Calculated properties

Within HSE06, Ca on Y's site next to Zr on Y's site in cubic Y2O3 (space group Ia-3) (charge +1, spin 1/2, on the Y site with 6 O at a mean 2.28 Å and the Y site with 6 O at a mean 2.28 Å, about C1 symmetry, nucleus: O with 3 Y at 2.30 to 2.54 Å and 1 Ca at 2.50 Å, with the most spin) is found to have an isotropic ¹⁷O hyperfine coupling a of -36.1 MHz, an axial ¹⁷O hyperfine coupling b (A∥ = a + 2b) of -116 MHz, a quadrupole coupling eQVzz/h of ¹⁷O of -15.0 MHz, a field-gradient asymmetry η of 0.06, a net spin on the atom (in its Voronoi cell) of 0.798 electrons and a net s spin on the atom (in its PAW sphere) of 0.010 electrons.

A defect pair of interstitial Cu and a Sr-on-Hf substitution in monoclinic hafnium dioxide (charge 0, spin 1/2, about C1 symmetry, nucleus: O with 1 Cu at 1.92 Å and 3 Hf at 2.13 to 2.20 Å, 1.92 Å from the atom with the most spin) was studied in DD-PBE0 on HSE06 geometries, where its isotropic ¹⁷O hyperfine coupling a equals -33.4 MHz, its axial ¹⁷O hyperfine coupling b (A∥ = a + 2b) equals -17.4 MHz, its quadrupole coupling eQVzz/h of ¹⁷O equals -3.12 MHz and its net spin on the atom (in its Voronoi cell) equals 0.095 electrons.

F on O's site next to F on O's site in α-Al2O3 (space group R-3c) (charge -1, spin 1/2, about C1 symmetry, nucleus: O with 4 Al at 1.80 to 2.06 Å, 2.97 Å from the atom with the most spin) was studied in DD-PBE0 on HSE06 geometries (remark: this charge is never the stable one), where its isotropic ¹⁷O hyperfine coupling a equals -86.7 MHz, its axial ¹⁷O hyperfine coupling b (A∥ = a + 2b) equals -8.17 MHz and its net spin on the atom (in its Voronoi cell) equals 0.065 electrons.

Within HSE06, a Rh-on-Ti substitution in rutile titanium(IV) oxide (space group P42/mnm, No. 136) (charge +2, spin 3/2, about C2 symmetry, nucleus: O with 1 Rh at 1.82 Å and 2 Ti at 2.19 to 2.20 Å, 1.82 Å from the atom with the most spin, mean of 2 alike) (remark: the ground state is unsure) is found to have an isotropic ¹⁷O hyperfine coupling a of -15.3 MHz, an axial ¹⁷O hyperfine coupling b (A∥ = a + 2b) of -21.9 MHz, a quadrupole coupling eQVzz/h of ¹⁷O of 3.65 MHz, a field-gradient asymmetry η of 0.33, a net spin on the atom (in its Voronoi cell) of 0.625 electrons and a net s spin on the atom (in its PAW sphere) of 0.010 electrons.

A defect pair of a Sc-on-Mg substitution and a Sc-on-Mg substitution in magnesium monoxide (charge 0, spin 1, about D2h symmetry, nucleus: O with 6 Mg at 2.06 to 2.11 Å, 4.77 Å from the atom with the most spin, mean of 4 alike) was studied in r²SCAN on HSE06 geometries (remark: in a test radical the isotropic part was over 25% off the all-electron value), where its isotropic ¹⁷O hyperfine coupling a equals -0.52 MHz and its axial ¹⁷O hyperfine coupling b (A∥ = a + 2b) equals -0.07 MHz.

Within PBEsol on HSE06 geometries, a Ca-on-Sn substitution in rutile tin(IV) oxide (charge 0, spin 1, about C2v symmetry, nucleus: O with 2 Sn at 2.13 to 2.14 Å and 1 Ca at 2.38 Å, with the most spin, mean of 2 alike) is found to have an isotropic ¹⁷O hyperfine coupling a of -9.99 MHz, an axial ¹⁷O hyperfine coupling b (A∥ = a + 2b) of -40.3 MHz, a quadrupole coupling eQVzz/h of ¹⁷O of -6.48 MHz and a net spin on the atom (in its Voronoi cell) of 0.564 electrons.

A defect pair of a W-on-Hf substitution and a Ga-on-Hf substitution in ordered Hf0.5Zr0.5O2 (space group Pc, No. 7) (polar orthorhombic phase, Hf and Zr in alternate (001) planes, charge -2, spin 3/2, about C1 symmetry, nucleus: O with 2 Zr at 2.11 to 2.23 Å, 1 W at 2.19 Å and 1 Hf at 2.26 Å, 2.19 Å from the atom with the most spin) was studied in HSE06, where its isotropic ¹⁷O hyperfine coupling a equals -3.67 MHz, its axial ¹⁷O hyperfine coupling b (A∥ = a + 2b) equals 1.61 MHz, its quadrupole coupling eQVzz/h of ¹⁷O equals -1.85 MHz, its field-gradient asymmetry η equals 0.65, its net spin on the atom (in its Voronoi cell) equals 0.080 electrons and its net s spin on the atom (in its PAW sphere) equals 0.001 electrons.

A defect pair of a Cl-on-O substitution and a C-on-O substitution in m-zirconium oxide (charge 0, spin 1/2, on the O site with 4 Zr at a mean 2.21 Å and the O site with 3 Zr at a mean 2.09 Å, about C1 symmetry, nucleus: O with 4 Zr at 2.14 to 2.36 Å, 2.76 Å from the atom with the most spin) was studied in HSE06 (remark: this charge is never the stable one), where its isotropic ¹⁷O hyperfine coupling a equals -4.99 MHz, its axial ¹⁷O hyperfine coupling b (A∥ = a + 2b) equals -2.57 MHz, its quadrupole coupling eQVzz/h of ¹⁷O equals -0.89 MHz, its field-gradient asymmetry η equals 0.65, its net spin on the atom (in its Voronoi cell) equals 0.014 electrons and its net s spin on the atom (in its PAW sphere) equals 0.001 electrons.

Within HSE06, a Rh-on-Ge substitution in tetragonal germanium oxide (charge +1, spin 1, about D2h symmetry, nucleus: O with 3 Ge at 1.88 to 1.91 Å, 3.45 Å from the atom with the most spin, mean of 4 alike) is found to have an isotropic ¹⁷O hyperfine coupling a of -1.72 MHz, an axial ¹⁷O hyperfine coupling b (A∥ = a + 2b) of -0.58 MHz, a quadrupole coupling eQVzz/h of ¹⁷O of 8.05 MHz, a field-gradient asymmetry η of 0.08, a net spin on the atom (in its Voronoi cell) of 0.007 electrons and a net p spin on the atom (in its PAW sphere) of 0.006 electrons.

Within r²SCAN on HSE06 geometries, interstitial N in bixbyite indium sesquioxide (charge +2, spin 1/2, about C1 symmetry, nucleus: O with 1 N at 1.34 Å and 2 In at 2.21 to 2.27 Å, 1.34 Å from the atom with the most spin) (remark: in a test radical the isotropic part was over 25% off the all-electron value) is found to have an isotropic ¹⁷O hyperfine coupling a of -23.5 MHz and an axial ¹⁷O hyperfine coupling b (A∥ = a + 2b) of -26.3 MHz.

Rh on Ga's site in InGaZnO4 (space group P2/m) (Ga and Zn ordered in rows, charge -1, spin 1/2, about Cs symmetry, nucleus: O with 1 Ga at 1.81 Å, 2 Zn at 1.95 to 2.19 Å and 1 Rh at 2.09 Å, 2.09 Å from the atom with the most spin, mean of 2 alike) was studied in HSE06, where its isotropic ¹⁷O hyperfine coupling a equals -1.44 MHz, its axial ¹⁷O hyperfine coupling b (A∥ = a + 2b) equals -5.16 MHz, its quadrupole coupling eQVzz/h of ¹⁷O equals 4.11 MHz, its field-gradient asymmetry η equals 0.33, its net spin on the atom (in its Voronoi cell) equals 0.028 electrons and its net p spin on the atom (in its PAW sphere) equals 0.015 electrons.

A defect pair of an O vacancy and a Ca-on-Ga substitution in beta-gallia (space group C2/m, No. 12) (charge +2, spin 1/2, on the Ga site with 4 O at a mean 1.84 Å and the O site with 3 Ga at a mean 1.91 Å, about C1 symmetry, nucleus: O with 2 Ga at 1.90 to 2.06 Å and 1 Ca at 2.34 Å, with the most spin) was studied in DD-PBE0 on HSE06 geometries, where its isotropic ¹⁷O hyperfine coupling a equals -59.1 MHz, its axial ¹⁷O hyperfine coupling b (A∥ = a + 2b) equals -127 MHz, its quadrupole coupling eQVzz/h of ¹⁷O equals -12.8 MHz and its net spin on the atom (in its Voronoi cell) equals 0.841 electrons.

Within DD-PBE0 on HSE06 geometries, a defect pair of a F-on-O substitution and an Al-on-Si substitution in hafnon (hafnium(IV) silicate) (charge -1, spin 1/2, about Cs symmetry, nucleus: O with 1 Si at 1.60 Å and 2 Hf at 2.14 to 2.18 Å, 2.14 Å from the atom with the most spin) (remark: this charge is never the stable one) is found to have an isotropic ¹⁷O hyperfine coupling a of 8.20 MHz, an axial ¹⁷O hyperfine coupling b (A∥ = a + 2b) of -2.28 MHz and a net spin on the atom (in its Voronoi cell) of 0.052 electrons.

Within r²SCAN on HSE06 geometries, a defect pair of a La vacancy and a Ge-on-La substitution in A-lanthanum(III) oxide (charge -1, spin 1/2, about C1 symmetry, nucleus: O with 5 La at 2.59 to 2.88 Å and 3 O at 2.66 to 2.97 Å, with the most spin) (remark: this charge is never the stable one; in a test radical the isotropic part was over 25% off the all-electron value) is found to have an isotropic ¹⁷O hyperfine coupling a of -90.9 MHz and an axial ¹⁷O hyperfine coupling b (A∥ = a + 2b) of -114 MHz.

A defect pair of a S-on-O substitution and a Mg-on-Si substitution in low quartz (silicon(IV) oxide) (charge +1, spin 1/2, about C1 symmetry, nucleus: O with 1 Si at 1.59 Å and 1 Mg at 1.86 Å, 2.53 Å from the atom with the most spin) was studied in HSE06 (remark: this charge is never the stable one), where its isotropic ¹⁷O hyperfine coupling a equals -47.0 MHz, its axial ¹⁷O hyperfine coupling b (A∥ = a + 2b) equals -19.8 MHz, its quadrupole coupling eQVzz/h of ¹⁷O equals 2.55 MHz, its field-gradient asymmetry η equals 0.62, its net spin on the atom (in its Voronoi cell) equals 0.120 electrons and its net s spin on the atom (in its PAW sphere) equals 0.006 electrons.

Co on Ti's site in tetragonal SrTiO3 (space group I4/mcm) (charge 0, spin 1/2, about C1 symmetry, nucleus: O with 1 Co at 1.82 Å, 1 Ti at 2.16 Å and 4 Sr at 2.67 to 2.74 Å, 1.82 Å from the atom with the most spin) was studied in r²SCAN on HSE06 geometries (remark: some of the distortion may be the host's own; in a test radical the isotropic part was over 25% off the all-electron value), where its isotropic ¹⁷O hyperfine coupling a equals -11.6 MHz and its axial ¹⁷O hyperfine coupling b (A∥ = a + 2b) equals -17.6 MHz.